First-principles data

At the r2SCAN with semicore states level, a Zn atom (bonded to 4 O at 1.92 to 2.15 Å) in low-density a-InGaZnO₄ (ρ = 4.75 g/cm³) (defect-free, melt-quenched sample 7) (remark: such values missed their lab check; a learned potential made the glass) shows a ⁶⁷Zn quadrupolar coupling constant C_Q of 27.4 MHz.